DFT results

crystal; symmetry; measured; functional; net spin moment [μ_B/atom]
CeCu2Al7; Amm2; -; DFT (PBE); 0.0
Ir7Si; Fm-3m; -; r2SCAN meta-GGA; 0.0
RbBiCo2O6; C2/m; -; r²SCAN+rVV10; 0.0
ZrFeCo; Imma; -; r2SCAN meta-GGA; 0.9
NaMnCl3; Pnma; -; r²SCAN+U; 0.0
Cs3(OH)3·2H2O; Amm2; -; r²SCAN+rVV10; 0.0
CsKMnAl4O9; Cmcm; -; r²SCAN+U; 0.0
VO(OH); Pmn21; -; r²SCAN+rVV10; 0.5
TlFeO2; R32; -; r2SCAN meta-GGA; 0.0
KLiBeF4; P31c; -; r2SCAN meta-GGA; 0.0
MnOCl; P21/m; -; r²SCAN+U; 0.0
(SOCl2)(PO2Cl3); P1; -; r²SCAN+rVV10; 0.0
Ta2VIr3; P63/mmc; -; r2SCAN meta-GGA; 0.0
Ba2Sb; I-42d; -; r²SCAN+rVV10; 0.0
BaSiO3; Pna21; -; HSE06 hybrid DFT; 0.0
Cu3Mn4ThO12; Im-3; saturation moment per atom = 0.645 μB (distorted perovskite, NaMn7O12 type, 4.2 K, magnetisation isotherms); PBE+U; 0.6